Simulation summary

In experiments on Fe3Ga (Fm-3m), the ordered moment is 2.18 μB (for Fe, 298 K, site D). PBEsol+SOC predicts that D019 Fe3Ga has a density of states within about 0.2 eV of the Fermi level of 0.764 states/eV per atom, a largest spin moment on one atom of 2.142 μB and a largest orbital moment on one atom, in size of 0.050 μB.
DFT (PBEsol) predicts that CsKTe [R-3m, #166] has a bulk modulus of 12 GPa.